Simulation summary

Within DFT (r2SCAN), non-crystalline Mo56Ni32Nb12 (remark: a learned potential made the glass; not converged) is found to have an absolute Seebeck coefficient at 300 K of 1.5 μV/K.
Within DFT (r2SCAN), glassy Y2O3-La2O3 (48 mol% La2O3, balance Y2O3) (remark: a learned potential made the glass) is found to have a static relative permittivity of 22.250.